normal spinel In2MgS4, (100)-oriented surface by r2SCAN (remark: may be polar) -> surface energy 0.71 J/m²
Ag16Ge7O24P in P1, no. 1, (101)-oriented surface by r2SCAN -> surface energy 0.72 J/m²
Ag13Ga5 in Pm, (101) surface by r2SCAN -> surface energy 0.89 J/m²
ScGa7Se20 in Cm, (010) surface by r2SCAN+rVV10 (remark: perhaps lowered by a distortion) -> surface energy 0.61 J/m²
BiPd6Zr in Fm-3m, no. 225, (111)-oriented surface by r2SCAN -> surface energy 1.20 J/m²
Al2La5 in Ibam, no. 72, (101)-oriented surface by r2SCAN -> surface energy 0.84 J/m²
Sn3Zr5C in P63/mcm, no. 193, (0001)-oriented surface by r2SCAN -> surface energy 1.67 J/m²
Al2CoFe4 in R3m, no. 160, (01-18)-oriented surface by r2SCAN -> surface energy 2.34 J/m²